HSE06, of the electrons alone, at long wavelengths gives fergusonite LuNbO4 [C2/c] a double refraction of 0.111 and a refraction index of 2.075.
phonons at Γ and the response to a field (r2SCAN) gives zircon-type TaBO4 an ε_static as supplied to AMSET of 14.3 and an effective PO phonon energy ħω_PO of 90 meV.
r2SCAN meta-GGA predicts that the (110) surface of PdB2O4 [I-42d] (remark: may be polar) has a surface energy γ of 1.29 J m⁻².
r2SCAN meta-GGA predicts that the Th3In2C(1 1 0) surface [P4132] has a surface energy γ of 1.01 J m⁻².
r2SCAN meta-GGA predicts that the SrMnSb2(1 0 3) surface [P4/nmm] has a surface energy γ of 0.61 J m⁻².
r2SCAN meta-GGA predicts that SrCa3Ni [Pnma] has a volume of 37.4 Å³ per atom.
r2SCANh predicts that TbCuTe2 [P3m1] has a formation energy per atom of -1.13 eV per atom.
r2SCAN meta-GGA predicts that Mg2GeO4 [Imma] has a formation energy per atom of -2.56 eV per atom.